Calculated properties

At the G₀W₀@r²SCAN level, Sr$_2$NdSbO$_6$ [P2$_1$/c, monoclinic] (remark: 4f levels left out) shows a quasi-particle gap from single-shot GW of 6.21 eV. According to r²SCAN+rVV10, CsHf4N5 [R-3m] has a bulk modulus B$_0$ of 174 GPa. At the r2SCAN meta-GGA level, the Hg$_2$Nb$_9$N$_8$(0001) surface [R3m, rhombohedral] shows a specific surface energy of 0.59 J m-2. At the r²SCAN+rVV10 level, Mg$_6$AsPN$_2$ [I$\bar{4}$2m, tetragonal] shows a volumetric mass density of 3.19 g/cm^3, an energy relative to competing phases of 2 meV per atom and a cohesive energy of 3.63 eV/atom. According to r²SCANh, triclinic barium strontium europium arsenide Ba₁₅Sr₈EuAs₁₆ [#1] has a net magnetization of 0.17 μB per atom. At the r²SCAN, against HSE06's band edges level, the Be$_{\mathrm{Al}}$ defect in YAl$_3$S$_6$ [R3, rhombohedral] shows a depth of the donor charge transition level from the CBM of 2.28 eV and an E$_A$ − E$_V$ of 0.85 eV. According to r2SCAN meta-GGA, the Nd$_{15}$Al$_{16}$O$_{48}$(01$\bar{1}$2) surface [R32, rhombohedral] has a specific surface energy of 1.41 J m-2. Experimentally, PbO2 (β, P42/mnm) has an optical gap of 1.7 eV. According to HSE06 hybrid DFT, PbO$_2$ [Pnnm, orthorhombic] has a calculated direct gap E$_g$^dir of 0.27 eV and a calculated band-gap energy (incl. SOC) of 0.08 eV. At the r²SCAN+rVV10 level, PdPtS$_4$ [P2$_1$/c, monoclinic] shows a calculated bandgap energy of 0.41 eV. According to r²SCAN+rVV10, Li$_3$Al$_3$SbAsTe$_2$Br$_2$ [Pmm2, orthorhombic] has a shear elastic modulus of 17 GPa and a Young's modulus (Y) of 43 GPa. According to HSE06 hybrid DFT, Hg7Si12O24 [P6/mmm] has a ΔE$_f$ of -2.42 eV/atom. According to r2SCAN meta-GGA, a (1 0 0)-oriented surface of orthorhombic Rh-Pd-Au-In compound RhPdAuIn₂ [#65] has an electron work function of 4.57 eV.